{"formula": "Pd7SnSb2", "sg": "I4/mmm", "case": "(118) surface", "xc": "r2SCAN", "work function [eV]": 4.74}
{"formula": "Sr2PdIn6", "sg": "P-3m1", "case": "(21-30) surface", "xc": "r2SCAN", "work function [eV]": 3.37}
{"formula": "Y2MnSi2", "sg": "C2/m", "case": "(20-1) surface", "xc": "r2SCAN", "work function [eV]": 2.79}
{"formula": "Sc3Bi2S", "sg": "Immm", "case": "(010) surface", "xc": "PBEsol", "work function [eV]": 3.69}
{"formula": "HfMnSb2", "sg": "P-3m1, no. 164", "case": "(01-12) face", "xc": "r2SCAN", "work function [eV]": 4.46}
{"formula": "Zr2V3Ru", "sg": "P63/mmc, no. 194", "case": "(11-22) face", "xc": "r2SCAN", "work function [eV]": 3.75}
{"formula": "Y2Cu2Zn", "sg": "Immm, no. 71", "case": "(112) face", "xc": "PBEsol", "work function [eV]": 3.56}
{"formula": "RuPdAl2", "sg": "P4/mmm, no. 123", "case": "(102) face", "xc": "r2SCAN", "work function [eV]": 4.79}
{"formula": "Ti3Nb2Mo", "sg": "P21/m, no. 11", "case": "(211) face", "xc": "r2SCAN", "work function [eV]": 4.49}
{"formula": "MoPt2Si3", "sg": "Pmc21, no. 26", "case": "(110) face", "xc": "r2SCAN", "work function [eV]": 4.86}
{"formula": "Mg2GeN2", "sg": "P42/mbc, no. 135", "case": "(110) face", "xc": "PBEsol", "work function [eV]": 4.15}
{"formula": "Zr4CuGe", "sg": "P4/mcc, no. 124", "case": "(111) face", "xc": "r2SCAN", "work function [eV]": 3.74}